First-principles data

Formula; System; Theory; Remark; N vibrational frequency (lowest of three modes, frozen lattice) [1/cm]; Intermediate frequency among the three frozen-host vibrational modes of the nitrogen atom [1/cm]; Highest of the three vibrational frequencies of N (host atoms fixed) [1/cm]
subsurface interstitial N under the Si-terminated C49-TiSi2(021) surface; axes a < c < b, 1.2 N atoms/nm², most stable site 2.37 to 4.73 Å deep; rev-vdW-DF2; the real surface would probably be partly covered by its own adatoms; 458; 548; 667
subsurface interstitial N under the ferromagnetic Ni(111) surface; 2.1 N atoms/nm², most stable site 2.15 to 4.3 Å deep; rev-vdW-DF2; -; 558; 564; 573
atomic nitrogen occupying a subsurface interstice of the stepped Ir(211) facet; N coverage 9.6 atoms/nm² (7 per cell), most weakly bound atom at its most stable subsurface site within 2.15 Å of the surface, the rest staying adsorbed; rev-vdW-DF2; -; 577; 635; 727